PBEsol (partly with r²SCAN force constants) + T-matrix and Boltzmann transport run on diamond (C), substitutional molybdenum dopant (Mo_C), defect charge +1, spin moment 1 μB, 1×10²⁰ defects per cm³, phonon-electron scattering not included (remark: the same calculation in r2SCAN missed its lab check on dopants that give free carriers; leaves out scattering by the defect's spin or reorientation; rough, as its electronic state depends on the k-points; sensitive to a small gap between the defect's levels) finished: reduction of the lattice thermal conductivity at 300 K = 86 %, added thermal resistivity at 300 K = 2.7 m K/kW
scalar-relativistic r²SCAN run on isolated neutral Ti–Kr atom pair, best candidate found for the electronic ground state finished: energy of the next electron configuration found above the lowest (0.3 Å apart) = 0.15 eV, energy of the next electron configuration found above the lowest (0.35 Å apart) = 0.29 eV, energy of the next electron configuration found above the lowest (0.7 Å apart) = 0.50 eV, energy of the next electron configuration found above the lowest (0.8 Å apart) = 0.32 eV, energy of the next electron configuration found above the lowest (0.9 Å apart) = 0.15 eV, energy of the next electron configuration found above the lowest (1 Å apart) = 0.29 eV